Simulation summary

Crystal  Symmetry  Case  Method  Remark  Zero-phonon transition energy for hole capture by the q = -1 defect [eV]  d_FC (hole capture, initial charge state -1) [eV]  Mean energy of the phonons coupled to hole capture by a centre of charge -1 [meV]  Lower bound to the Huang-Rhys S factor for hole capture at a centre in charge state -1  Classical energy barrier for hole capture by multiphonon emission at charge -1 [eV]  PL peak position for radiative hole capture by the -1 charge state [eV]
rhombohedral AlLaO3  R-3c  interstitial nitrogen atom  DD-RSH-CAM  a lower state may be missing; this method missed its lab check on levels  3.52  1.36  87  15.7  0.86  2.17